Simulation summary

Mg7CuO8 (P4/mmm) by LDA => density of states N(E) averaged over approximately EF ± 0.4 eV 0.138 states/eV per atom
Zr2TaC2 (C2/c), neutral Zr interstitial, 30-atom cell by r2SCAN-L => density of states N(E) averaged over approximately EF ± 0.4 eV 0.375 states/eV per atom
Sc3VRu4 (P4/mmm), Zr substituting for Sc (14-fold site), 1 in 12 by HSE06 (remark: doubtful) => density of states N(E) averaged over approximately EF ± 0.4 eV 0.321 states/eV per atom
Ca2Ga7Ge (P-4m2), neutral missing Ga atom (site 3 of 5), 30-atom host supercell by HSE06 => density of states N(E) averaged over approximately EF ± 0.4 eV 0.251 states/eV per atom
TiAl3-type Pd3In (I4/mmm), Au substituting for Pd (site 1 of 2), 1 of 24 replaced by optPBE-vdW => density of states N(E) averaged over approximately EF ± 0.4 eV 0.480 states/eV per atom
WTiMo2Se8 (Cm), Sb substituting for Se (site 4 of 8), 1 of 16 replaced by r2SCAN+D3(BJ)-ATM => density of states N(E) averaged over approximately EF ± 0.4 eV 0.314 states/eV per atom
TiNi3Si4 (Pmc21) by vdW-DF-cx => density of states N(E) averaged over approximately EF ± 0.4 eV 0.441 states/eV per atom
Sr3Pd2As3 (P21/m) by OFR2 => density of states N(E) averaged over approximately EF ± 0.4 eV 0.367 states/eV per atom